Simulation summary

Crystal; Case; Method; Remark; Result
otherwise clean Ge(111)-(2×2) with adatoms; reaction I* + H* → HI(g) (recombinative desorption) at an adatom and the nearest rest atom (Ge-I and Sn-H), 1.66 nm² cell; transition-state theory on RPBE//r²SCAN+rVV10; "r2SCAN+rVV10 missed its lab check on barriers; the products lie above the transition state; the saddle may be that of another motion"; "log10[k(300 °C)/s⁻¹] 6.2; log10[k(400 °C)/s⁻¹] 7.2; log10[k(500 °C)/s⁻¹] 8.0"
otherwise H-capped (112̄0) surface of the 4H polytype of SiC; "reaction SiH2Cl* + H* → SiH2* + HCl(g) (elimination from an adsorbed fragment; the group's Cl leaves with the other site's H) at two bonded surface atoms (Si-SiH2Cl and C-H), 1.07 nm² cell"; transition-state theory on r²SCAN+rVV10; "not checked against measurements; the reference surface relaxed to a lower form"; "lg(k/s⁻¹) for passage through the transition state at 1100 °C 0.4; lg(k/s⁻¹) for passage through the transition state at 1350 °C 2.4; lg(k/s⁻¹) for passage through the transition state at 1600 °C 3.9"
amorphous SiO₂ with a surface OH density of 4.1 nm⁻²; "reaction (O)2ZrCl2* + H2O → (O)2ZrCl(OH)* + HCl (co-reactant's ligand exchange; following O-H* + ZrCl4 → O-ZrCl3* + HCl and then O-H* + O-ZrCl3* → (O)2ZrCl2* + HCl; the grafted Zr is bonded to two O and one OH of the surface), 1.45 nm² cell"; transition-state theory on HSE06-D3(BJ)//r²SCAN+rVV10 with a CCSD(T) cluster correction; "r2SCAN+rVV10 missed its lab check on barriers; one patch of a glass that a learned potential made; the products lie above the transition state"; log10 k for the surface reaction of the adsorbed reactant (k in s⁻¹, 400 °C) 4.8
Si(100)-2×1 fully terminated by H–Si–Si–H dimers; reaction Si-H* + Ta(OEt)5 → Si-Ta(OEt)4* + EtOH (ligand exchange on a hydrogen-ended surface), 1.18 nm² cell; transition-state theory on r²SCAN+rVV10; "not checked against measurements; crowded by its periodic images; the products lie above the transition state"; "log10 k for the surface reaction of the adsorbed reactant (k in s⁻¹, 100 °C) -0.3; log10 k for the surface reaction of the adsorbed reactant (k in s⁻¹, 200 °C) 2.5; log10 k for the surface reaction of the adsorbed reactant (k in s⁻¹, 300 °C) 4.3; log10 k for the surface reaction of the adsorbed reactant (k in s⁻¹, 400 °C) 5.6"
β-Si₃N₄(0001) with respective NH₂ and NH surface densities of 6.0 and 6.0 nm⁻²; "reaction N-Ti(NMe2)3* + NH3 + NH3 → N-Ti(NH2)(NMe2)2* + HNMe2 + NH3 (co-reactant's ligand exchange; following N-H* + Ti(NMe2)4 → N-Ti(NMe2)3* + HNMe2; the grafted Ti is bonded to one NH of the surface), 1.50 nm² cell"; transition-state theory on HSE06-D3(BJ)//r²SCAN+rVV10; r2SCAN+rVV10 missed its lab check on barriers; "log10 k for the surface reaction of the adsorbed reactant (k in s⁻¹, 100 °C) -0.8; log10 k for the surface reaction of the adsorbed reactant (k in s⁻¹, 200 °C) 1.7; log10 k for the surface reaction of the adsorbed reactant (k in s⁻¹, 300 °C) 3.3; log10 k for the surface reaction of the adsorbed reactant (k in s⁻¹, 400 °C) 4.5"
bare Pt(111) surface; "reaction Co(C5H5)(CO)* → Co(C5H5)* + CO* (further dissociation; following CoCp(CO)2 → Co(C5H5)(CO)* + CO*; the grafted Co is bonded to three Pt of the surface), 1.07 nm² cell"; transition-state theory on r²SCAN+rVV10; "not checked against measurements; its electronic state is in doubt"; "log10 of the rate coefficient in s⁻¹ for crossing the barrier from the path's starting point at 100 °C 9.3; log10 of the rate coefficient in s⁻¹ for crossing the barrier from the path's starting point at 200 °C 10.1; log10 of the rate coefficient in s⁻¹ for crossing the barrier from the path's starting point at 300 °C 10.6; log10 of the rate coefficient in s⁻¹ for crossing the barrier from the path's starting point at 400 °C 11.0"
Si0.5Ge0.5(100)-(2×1), with one Cl on each dimer atom; "etch step (*Ge)(*Si)GeCl2 + Cl(g) → (*Si)GeCl3 + *Ge• (Cl• breaking the Ge-Ge back bond; once the site has reacted with 1 Cl2), at a site where one Ge atom starts bonded to Cl at 2.18, Cl at 2.27, Si at 2.44, Ge at 2.53 Å, 1.22 nm² cell"; transition-state theory on r²SCAN+rVV10; "this method missed its lab check on barriers; includes the strain of a crowded layer; one random arrangement of the alloy; semilocal DFT tends to lower or remove radicals' barriers; the saddle may be that of another motion"; "log10 k (k in s⁻¹) at 25 °C, starting from the adsorbed state 10.2; log10 k (k in s⁻¹) at 250 °C, starting from the adsorbed state 11.0; log10 k (k in s⁻¹) at 600 °C, starting from the adsorbed state 11.5"
H-covered diamond(110); reaction H* + H* → H2(g) (recombinative desorption) at two bonded surface atoms (C-H and C-H), 1.07 nm² cell; transition-state theory on HSE06-D3(BJ)//r²SCAN+rVV10; "r2SCAN+rVV10 missed its lab check on barriers; a spin crossing wasn't calculated; its electronic state is in doubt; the saddle may be that of another motion"; "log10[k(700 °C)/s⁻¹] -5.4; log10[k(900 °C)/s⁻¹] -1.8; log10[k(1100 °C)/s⁻¹] 0.8"
bare AlN(10-10); "etch step *NH2 + *NH → *N + NH3(g) (NH3 forming from NH2 and a neighbouring NH; once the site has reacted with 3 HBr), 0.93 nm² cell"; transition-state theory on RPBE//r²SCAN+rVV10; "not checked against measurements; the initial surface may have a lower form; the products lie above the transition state"; "barrier-crossing rate constant at 25 °C, expressed as log10(k/s⁻¹) -33.8; barrier-crossing rate constant at 250 °C, expressed as log10(k/s⁻¹) -13.5; barrier-crossing rate constant at 600 °C, expressed as log10(k/s⁻¹) -2.6"
hydroxylated monoclinic ZrO2(-111), with 4.5 bridging OH per nm²; reaction O-H* + AlMe2Cl → O-AlMeCl* + CH4 (first ligand exchange), 1.33 nm² cell; transition-state theory on HSE06-D3(BJ)//r²SCAN+rVV10; "r2SCAN+rVV10 missed its lab check on barriers; a lower path may exist"; "log10 k (s⁻¹) for barrier crossing from the adsorbed state, 100 °C 4.3; log10 k (s⁻¹) for barrier crossing from the adsorbed state, 200 °C 6.0; log10 k (s⁻¹) for barrier crossing from the adsorbed state, 300 °C 7.1; log10 k (s⁻¹) for barrier crossing from the adsorbed state, 400 °C 7.9"
otherwise bare InAs(110); reaction CH3* + H* → CH4(g) (recombinative desorption) at two top atoms that face each other across a trough (In-CH3 and As-H), 1.57 nm² cell; transition-state theory on ωB97M-V//r²SCAN+rVV10; r2SCAN+rVV10 missed its lab check on barriers; "log10[k(400 °C)/s⁻¹] 2.9; log10[k(550 °C)/s⁻¹] 4.5; log10[k(700 °C)/s⁻¹] 5.7"
H/Ge(100)-(2×1) with H-Ge-Ge-H dimers; etch step (*Ge)2(*GeH)Ge(NH2) + HCl(g) → (*Ge)2GeCl(NH2) + *GeH2 (HCl breaking the Ge-Ge dimer bond), 1.28 nm² cell; transition-state theory on HSE06-D3(BJ)//r²SCAN+rVV10 with a ωB97M-V cluster correction; "r2SCAN+rVV10 missed its lab check on barriers; a higher saddle may lie on the way; a proton is already shared or passed in the adsorbed state"; "log₁₀ of the surface reaction rate constant k (s⁻¹) from the adsorbed state at 25 °C -17.5; log₁₀ of the surface reaction rate constant k (s⁻¹) from the adsorbed state at 250 °C -4.2; log₁₀ of the surface reaction rate constant k (s⁻¹) from the adsorbed state at 600 °C 2.9"
bare Pd(111); reaction CoCp(CO)2 → Co(C5H5)(CO)* + CO* (dissociative adsorption), 1.05 nm² cell; transition-state theory on r²SCAN+rVV10; "this method missed its lab check on barriers; r2SCAN+rVV10's magnetism here may be an artefact"; "log10 k (s⁻¹) for barrier crossing from the adsorbed state, 100 °C 9.4; log10 k (s⁻¹) for barrier crossing from the adsorbed state, 200 °C 10.1; log10 k (s⁻¹) for barrier crossing from the adsorbed state, 300 °C 10.6; log10 k (s⁻¹) for barrier crossing from the adsorbed state, 400 °C 11.0"
Ti(0001) with 7.6×10¹⁴ cm⁻² F adsorbed on the terrace; etch step *TiF3 + *F → TiF4(g) (the Ti is an adatom, and takes F from the terrace), 1.19 nm² cell; transition-state theory on rev-vdW-DF2//r²SCAN+rVV10; "not checked against measurements; a higher saddle may lie on the way; its electronic state is in doubt; r2SCAN+rVV10's magnetism here may be an artefact; the products lie above the transition state"; "lg(k/s⁻¹) for passage over the barrier at 25 °C -1.3; lg(k/s⁻¹) for passage over the barrier at 250 °C 4.8; lg(k/s⁻¹) for passage over the barrier at 600 °C 8.0"
clean InN(10-10); "reaction CBr4(g) → CBr3* + Br* (dissociative adsorption; CBr3 goes to the In atom and Br to the N atom) at two bonded surface atoms (bare In and bare N), 1.61 nm² cell"; transition-state theory on r²SCAN+rVV10; this method missed its lab check on barriers; "log10 k (s⁻¹) for barrier crossing from the adsorbed state, 400 °C 8.6; log10 k (s⁻¹) for barrier crossing from the adsorbed state, 550 °C 9.3; log10 k (s⁻¹) for barrier crossing from the adsorbed state, 700 °C 9.9"
hydroxylated α-Al₂O₃(0001) slab carrying 15.3 bridging OH groups per square nanometre; reaction O-H* + WCl6 → O-WCl5* + HCl (first ligand exchange), 1.37 nm² cell; transition-state theory on rev-vdW-DF2//r²SCAN+rVV10; "r2SCAN+rVV10 missed its lab check on barriers; a higher saddle may lie on the way; the saddle covers only a later part of the step"; "log₁₀(kf / s⁻¹) from the initial state, T = 100 °C 10.3; log₁₀(kf / s⁻¹) from the initial state, T = 200 °C 10.9; log₁₀(kf / s⁻¹) from the initial state, T = 300 °C 11.2; log₁₀(kf / s⁻¹) from the initial state, T = 400 °C 11.5"